Crystal & Method & Remark & Thermochemical threshold energy at 0 K [eV] \\
\hline
the gas-phase ion-pair formation e⁻ + ZrF3(OH) → ZrF2(OH)⁺ + F⁻ + e⁻ & ωB97M-V//ωB97X-D3(BJ) & not checked against measurements & 10.69 \\
gas-phase dissociative ionization e⁻ + SnCl3(NEtMe) → SnCl2(NEtMe) + Cl⁺ + 2 e⁻ & ωB97M-V//ωB97X-D3(BJ) & not checked against measurements & 16.29 \\
InF⁺ + OH + 2e⁻ channel in electron ionization of gas-phase InF(OH) & PBE0-D3(BJ)//ωB97X-D3(BJ) & not checked against measurements & 11.40 \\
gas-phase dissociative ionization e⁻ + HfCpBr → HfCp⁺ + Br + 2 e⁻ & r2SCAN-D4//ωB97X-D3(BJ) & not checked against measurements; a ground state's spin is unsure & 10.83 \\
Cl⁻ formation from gas-phase GaCl by electron attachment with loss of atomic Ga & r2SCAN-D4//ωB97X-D3(BJ) & not checked against measurements & 1.23 \\
electron-impact fragmentation of BF3(NH3) gas into the anion BF3⁻ and the cation NH3⁺ & PBE0-D3(BJ)//ωB97X-D3(BJ) & not checked against measurements & 11.33 \\
gas-phase DEA reaction CrO2(NH2)2 + e⁻ → CrO(NH2)2 + O⁻ & CCSD(T)//ωB97X-D3(BJ) & not checked against measurements; some of this molecule's thresholds have a large triples correction; a structure keeps a stray imaginary mode & 3.85 \\
EI fragmentation Ti(OH)4 + e⁻ → [OH]⁺ + Ti(OH)3 + 2e⁻ (gas phase) & ωB97M-V//ωB97X-D3(BJ) & not checked against measurements & 17.32 \\
gas-phase DEA reaction CrO2Br + e⁻ → CrOBr + O⁻ & ωB97M-V//ωB97X-D3(BJ) & not checked against measurements; unsure, as CCSD(T) disagrees; the double hybrid and the other functionals disagree & 2.70 \\
gas-phase dissociative electron attachment e⁻ + GeMe(SiH3) → GeMe⁻ + SiH3 & r2SCAN-D4//ωB97X-D3(BJ) & not checked against measurements & 1.30 \\
gas-phase DEA channel GaH(OH2) + e⁻ → GaH⁻ + H2O & B2GP-PLYP-D3(BJ)//ωB97X-D3(BJ) & not checked against measurements & 0.19 \\
the gas-phase dissociative ionization e⁻ + SiH(SiH3)2 → SiH3SiH⁺ + SiH3 + 2 e⁻ & CCSD(T)//ωB97X-D3(BJ) & not checked against measurements & 10.84 \\